P4/nmm LaOBr(001) on Im-3m Nb(110); r2SCAN+rVV10 (remark: an idealized interface; this method failed its lab check); inverse interface capacitance with relaxed ions: -1.3 m²/F; added equivalent oxide thickness with relaxed ions: -0.4 Å